DFT results

Compound	Space group	System	Theory	Remark	Result
isolated neutral F–S diatomic system	-	b = 0 trajectory on the lowest electronic state found, as a function of relative translational energy	scalar-relativistic PBE0	not checked against measurements	turning-point distance for a collision energy of 1000 eV 0.3429 angstrom; turning-point distance for a collision energy of 3000 eV 0.2102 angstrom
hydroxylated α-cristobalite SiO2(101) with 4.9 single silanols per nm²	-	reaction O-H* + VOCl3 → O-VOCl2* + HCl (first ligand exchange), 1.63 nm² simulation cell	HSE06-D3(BJ)//r2SCAN+rVV10	not checked against measurements	E_ads before reaction (negative = bound) -0.56 eV; reaction energy with both reactants and products at infinite separation -0.18 eV; reaction energy at the most stable site found, from separated reactants to separated products -0.31 eV; E(adsorbed products) − E(separated reactants), before desorption -0.66 eV; product desorption energy 0.48 eV
4H-SiC	P63mc	Fe on Si's site, 4H polytype, charge -2, spin 2, on the hexagonal site of Si, about Cs symmetry, nucleus: Si with 4 C at 1.82 to 1.91 Å, 3.07 Å from the atom with the most spin, mean of 3 alike	PBEsol on HSE06 geometries	sensitive to the k-mesh; the isotropic part lacks core polarization	Fermi-contact hyperfine coupling a for silicon-29 -8.08 MHz; b(²⁹Si) (A∥ = a + 2b) -0.55 MHz
amorphous TiO2 surface with an OH density of 4.1 nm⁻²	-	reaction HfI4 → HfI3* + I*, 1.46 nm² periodic slab model	HSE06-D3(BJ)//r2SCAN+rVV10	r2SCAN+rVV10 missed its lab check on barriers; one patch of a glass that a learned potential made	activation energy from the adsorbed state 1.01 eV; transition-state level, with the zero of energy at the separated reactants -1.76 eV
4H-Ag	-	structure optimized with r2SCAN	PBEsol + Boltzmann transport with a constant mean free path	not checked against measurements	orbital contribution to the transverse MR ratio (3-axis avg., B·λ = 100 T·nm) 0.48 %; orbital contribution to the transverse MR ratio (3-axis avg., B·λ = 1000 T·nm) 9.6 %; longitudinal orbital MR ratio [ρ(B) − ρ(0)]/ρ(0) at Bℓ = 100 T nm, three-axis mean 0.053 %; longitudinal orbital MR ratio [ρ(B) − ρ(0)]/ρ(0) at Bℓ = 1000 T nm, three-axis mean 1.5 %
Ru(hcp)(0001) / TaN(NaCl-type)(111), 11 atomic planes, Ta-terminated / Ru(hcp)(0001)	-	films in order from the bottom, supercell of 4/3/4 surface cells, strained ≤ 0.3% to match, close-packed rows of each film at 30° then 30° to those of the film below	RPBE	the same calculation in r2SCAN missed its lab check; an idealized interface	W_adh (TaN/upper Ru) 5.07 J/m²
Mo	Im-3m	Mg on Mo's site at the top of the slip by 1/2[11-1] on (112)	r2SCAN	not checked against measurements	segregation energy at the site closest to the fault plane (negative = bound) -0.432 eV
reaction Al(CH3CH(CH2)CH3)2(CH3)* → Al(CH3CH(CH2)CH3)(CH3)* + CH3CH(CH2)CH3* on Al-terminated Al3Ti(110)	-	-	harmonic transition-state theory on rev-vdW-DF2	this method missed its lab check on barriers	base-10 logarithm of the forward reaction rate constant in s⁻¹ at 200 °C 9.5; base-10 logarithm of the forward reaction rate constant in s⁻¹ at 300 °C 10.0; base-10 logarithm of the forward reaction rate constant in s⁻¹ at 400 °C 10.4; common logarithm of the rate constant of the back reaction in s⁻¹ per site, at 300 °C and unit coverages 6.4; log10 of the probability of reaction per surface impingement from the gas at 300 °C -0.7
a regular Si-O bond near the interface of orthorhombic Hf0.5Zr0.5O2(100) on amorphous SiO2	-	0.6 Å into the amorphous SiO2 from interface 1, total charge 0, reaction: among the atoms of Si-O + H2O, a step that breaks Hf-O, Hf-O and O-H and forms Hf-O and O-H	r2SCAN+rVV10	one path at one site in one model; not checked against measurements	energy difference between final and initial states, E_f − E_i 1.49 eV
La3TiBi5	P63/mcm, #193	structure optimized with r2SCAN	LAK + Boltzmann transport with a constant relaxation time	the same calculation in r2SCAN missed its lab check on Hall coefficients for a constant mean free path; without dispersion, so weakly bound layers or chains may lie too far apart; the mean Hall coefficient's sign depends on the scattering that is assumed; so anisotropic that a polycrystal's value can lie far from the mean	ordinary Hall effect (OHE) coefficient in a weak a-axis magnetic field at 295 K (negative for electrons) 11.0 ×10⁻¹⁰ m³/C; low-field ordinary Hall coefficient R_H at 295 K for B ∥ c -11.3 ×10⁻¹⁰ m³/C; directionally averaged low-field Hall coefficient R_0 at T = 295 K 3.60 ×10⁻¹⁰ m³/C
H_i defect in amorphous In-Zn oxide, cation ratio In:Zn = 1:3	-	mean over 10 sites with 3 Zn around the hydroxyl's O, Fermi level at the conduction band minimum, against ½H2	HSE06	a learned potential made the glass; not checked against measurements	E_form, charge state +1 -0.86 eV
NH3 binding to [Co(NH3)3(H2O)3]³⁺ in water (giving [Co(NH3)4(H2O)2]³⁺ + H2O)	-	-	PBE0-D3(BJ)/SMD//B3LYP-D4 with 12 explicit outer waters	the same calculation in ωB97M-V/SMD missed its lab check; the method's mean absolute error on like measurements is 2.2 log units; a species may have a lower form	log10 K_assoc at T = 25 °C 7.5
electron-induced dipolar dissociation of gaseous CHFCl2 into H⁻ and CFCl2⁺	-	-	ωB97M-V//ωB97X-D3(BJ)	not checked against measurements	minimum energy thermochemically required for the reaction at 0 K 11.46 eV
clean (110) facet of W	-	inhibitor layer of iodoethane (bound by EtI → C2H4* + I* + ½ H2), 0.7 molecules per nm² in a 1.48 nm² surface cell	r2SCAN+rVV10	the first product reacted further	work function Φ 4.39 eV
Si	Fd-3m, #227	(210) cleavage, bulk interplanar distance at the cut d = 0.61 Å	r2SCAN	not checked against measurements	relaxed work of separation W_sep in the 1×1 surface cell (both surfaces combined) 3.41 J/m²; rigid decohesion energy (sum over both surfaces, no relaxation) 4.50 J/m²; critical cleavage stress σ_c for rigid separation 30.6 GPa; displacement jump at peak traction 0.8 angstrom; ideal work of separation per severed bond (no relaxation) 2.32 eV
F-for-S substitution in a freestanding 1T-phase ZrS2 monolayer	-	-	r2SCAN+rVV10	-	q at E_F = E_VBM + E_g/2 1 e
otherwise H-covered GaN(0001)	-	reaction NH3(g) + CH3* → NH2* + CH4(g) (exchange with a surface group; the molecule's H atom bonds to the surface group's C atom, and the rest of the molecule stays on the surface) at a surface Ga atom, H on three top atoms in four, a neighbouring Ga bears H, 1.05 nm² cell	transition-state theory on ωB97M-V//r2SCAN+rVV10	not checked against measurements	base-10 logarithm of the per-site rate (s⁻¹, per free site) of barrier crossing from the gas at 1 Torr and 700 °C 3.3; base-10 logarithm of the per-site rate (s⁻¹, per free site) of barrier crossing from the gas at 1 Torr and 900 °C 3.1; base-10 logarithm of the per-site rate (s⁻¹, per free site) of barrier crossing from the gas at 1 Torr and 1100 °C 3.0; log10 of the rate constant in s⁻¹ from the adsorbed state at 700 °C 5.0; log10 of the rate constant in s⁻¹ from the adsorbed state at 900 °C 6.4; log10 of the rate constant in s⁻¹ from the adsorbed state at 1100 °C 7.4
clean a-HfO2	-	reaction Hf* + 2 BF3(g) → [2 B in Hf's place, with 2 F adsorbed]* + HfF4(g) at a top Hf atom (originally bonded to 5 O), in-plane supercell area: 1.19 nm2	rev-vdW-DF2//r2SCAN+rVV10	not checked against measurements; one patch of a glass that a learned potential made	conversion reaction energy -2.45 eV
amorphous InGaZnO4 (cooled at 3 K/ps)	-	O atom (bonded to 1 Ga and 3 Zn; 3.21 Å from the defect) at an O vacancy (charge 0; the missing O was bonded to 1 In, 1 Ga and 2 Zn; nearest metals In at 1.5 Å, Ga at 1.8 Å, Zn at 2.2 Å, Zn at 2.7 Å and Ga at 3.5 Å)	HSE06 on r2SCAN geometries	such values missed their lab check; a learned potential made the glass; includes a lasting rearrangement of the glass	¹⁷O QCC (C_Q) -2.85 MHz
polar orthorhombic (Pca21) HfO2 with Ti on 6.25% of the cation sites	-	(111) film, 0% biaxial strain, one Hf30Ti2O64 SQS	LDA	not checked against measurements	ε_r^S (static, mean) 22.8; low-frequency dielectric constant along the growth direction at constant strain 22.8; ⟨ε_∞⟩ 5.32; static dielectric constant along the long a axis at fixed strain 20.5; static dielectric constant along b at fixed strain 25.5; clamped static relative permittivity along the polar axis c 22.3
Al/TaN/Al sandwich with fcc (111) metal and a 7-plane, N-terminated B1 TaN(111) interlayer	-	written from the bottom layer up, lattice-matched with 16:13:16 surface cells, strains up to 0.5%, close-packed rows misoriented by 14° at the lower interface and 14° at the upper, upper lead in the same crystal orientation as the lower	r2SCAN	this method missed its lab check; an idealized interface	W_adh (TaN/upper Al) 1.45 J/m²
bare NiSi(010), in the setting Pnma, whose b is the shortest axis	-	C atom (in CF2; bonded to 2 F, and to 2 Si of the surface) of reacted CF3 (split into CF2 (on Si) and F (on Si)), coverage 0.89 per nm²	r2SCAN ΔSCF on r2SCAN+rVV10 geometries	its lab check passed, but had no case like this; the thin slab distorts; the surface is metastable, as it has a lower form; other products may be lower	C 1s binding energy (referenced to the Fermi level, calibrated to one measured line) 286.90 eV
monoclinic P21/c ZrO2 with 3.12% cation-site Ba doping and 1.56% of O sites vacant for charge compensation	-	in-plane cell vectors of the polar phase's (001) plane scaled by 0% biaxial strain, own orientation of lowest energy, one special quasi-random Zr31BaO63 cell	r2SCAN+rVV10	-	effective CN of Ba 5.8; average bond length l_av of Ba 2.558 angstrom; effective CN of Zr 6.6; average bond length l_av of Zr 2.139 angstrom; effective CN of O 3.3; average bond length l_av of O 2.140 angstrom
gas-phase reaction AlH(N(CH3)2)2 → Al(N(CH3)2)2 + H	-	-	PBE0-D3(BJ)	not checked against measurements	reaction enthalpy Δ_rH at T = 298 K 345.1 kJ mol⁻¹; ΔS at 298 K and 1 bar 117 J/(mol K)
gas-phase EI fragmentation SnCl2(OH2) + e⁻ → [SnCl(OH2)]⁺ + Cl + 2e⁻	-	-	r2SCAN-D4//ωB97X-D3(BJ)	not checked against measurements	minimum energy thermochemically required for the reaction at 0 K 10.57 eV
O solute at the Σ13 (510)/[001] symmetrical tilt grain boundary of fcc Cu	-	A = 0.98 nm² per solute	PBEsol	only its sign in r2SCAN was checked against measurements	change in ideal work of separation per segregant atom, Rice-Wang thermodynamic model, segregant remaining at its as-fractured site (negative if embrittling) -1.02 eV
I4/mmm Pt2Si(112) under a thin melt-quenched SiO2 layer	-	layer areal density 40 atoms/nm², average of 2 samples, 137 Å² in-plane cell	LAK + Boltzmann transport	the same calculation in r2SCAN missed its lab check on pure metals; a learned potential made the layer	drift-momentum loss fraction 1 − p on electron scattering (specular = 0) 0.891; direction-averaged (ρ − ρ_bulk)·d per surface of a thick film 26.71 μΩ cm nm; surface-scattering contribution to the resistivity–thickness product per surface, thick-film limit, current along [11-1] 23.85 μΩ cm nm; surface-scattering contribution to the resistivity–thickness product per surface, thick-film limit, current along [1-10] 29.52 μΩ cm nm
amorphous SiO2 with one OH group to six Si, containing one interstitial Ru atom	-	averaged over the lowest-energy site in each cell	r2SCAN	not checked against measurements; the glass is a bond-switching model; inside a band	E(+3/+2) - E_VBM -0.44 eV
amorphous indium gallium zinc oxide with an atomic ratio of In:Ga:Zn = 2:1:1	-	In atom (neighbours O at 2.01, 2.07, 2.07 and 2.25 Å; nearest metal Zn at 3.16 Å; 2.31 Å from the defect) at an O vacancy (charge +1; the missing O was bonded to 1 In, 1 Ga and 1 Zn; nearest metals Ga at 1.6 Å, In at 2.3 Å, Zn at 2.6 Å, Ga at 3.4 Å and Zn at 3.5 Å)	LAK on r2SCAN geometries	not checked against measurements; a learned potential made the glass; the isotropic part lacks core polarization; this form is never the stable one in HSE06	Fermi contact term for ¹¹⁵In 158 MHz; principal ¹¹⁵In hyperfine coupling constant of least magnitude 125 MHz; second-strongest principal hyperfine coupling to the indium-115 nucleus 129 MHz; principal ¹¹⁵In hyperfine coupling constant of greatest magnitude 221 MHz
gaseous SnH2Br2	-	name: dibromodihydridotin	ωB97X-D3(BJ)	-	zero-point energy 0.433 eV; lowest harmonic wavenumber ν̃_min 78 cm⁻¹; highest harmonic vibrational frequency 2034 cm⁻¹
electron-induced dipolar dissociation of gaseous SnH2 into H⁻ and SnH⁺	-	-	PBE0-D3(BJ)//ωB97X-D3(BJ)	not checked against measurements	minimum energy thermochemically required for the reaction at 0 K 9.26 eV
NH3 on Si0.5Ge0.5(100) whose Si–Ge dimers carry OH on Si and H on Ge, alternating sides along the row	-	molecularly adsorbed at 0.82 per nm²	r2SCAN+rVV10	one random arrangement of the alloy	shortest O-H···N hydrogen bond length, from surface H to acceptor N 1.67 angstrom; maximum change in N–H bond length upon adsorption 0.005 angstrom